Computed values

| compound | space group | case | method | result | experiment |
|---|---|---|---|---|---|
| CdMg5O6 | Cm | - | LDA | calculated minimum direct energy gap 1.955 eV | - |
| LiNaClBr | R3m | +1.5% biaxial strain in the (0001) plane | PBE | lowest q = 0 optical phonon frequency ν_opt (minus sign if imaginary) 71.63 cm⁻¹; direction-averaged optical dielectric constant 2.873 | - |
| ZrCl | F-43m | - | PBE+D3(BJ) | calculated band gap E_g 0.00 eV | - |
| TiAl | R-3m, #166 | - | PBEsol | ΔH_f -0.19 eV atom⁻¹ | TiAl (L10 (γ), P4/mmm): formation enthalpy = -75.3 kJ/mol (298 K) |
| SiGe | Cm, #8 | under biaxial strain of +1.6% in the (001) plane | Tersoff (force field) | total energy per atom referenced to zero strain 6.637 meV per atom; direction-averaged in-plane stress σ_ip (positive for tension) 3.047 GPa | - |
| Lu2GaAlO6 | C2/m, #12 | - | PBE+D3(BJ) | ΔH_f -2.94 eV atom⁻¹ | - |
| Mg3FeTe4 | P-4m2, #115 | under biaxial strain of +3.6% in the (110) plane | LDA | out-of-plane strain ε_⊥ for the (110) orientation -5.345 % | - |
| PbSi2N4 | P2_1/m, #11 | - | optB88-vdW | effective mass of electrons 0.42 mₑ | - |